According to DFT (r2SCAN), near-interfacial V_O (H added) in Si₄O₅N₂/Si(001) (1.5 Å into the a-Si₄O₅N₂ from interface 1) (remark: one site in one model; the passivant doesn't stay bonded at the defect; not checked against measurements) has a H binding energy, E_F at the top of the Si valence band, reference interstitial H 4.3 Å into amorphous Si₄O₅N₂, positive when bound of 0.92 eV, a H dissociation energy to an interstitial site 4.3 Å into a-Si₄O₅N₂, E_F at the silicon midgap (positive if bound) of 0.84 eV and a binding energy of H referenced to interstitial H (4.3 Å into the amorphous Si₄O₅N₂), Fermi energy at the CBM of Si, positive = bound of 0.67 eV.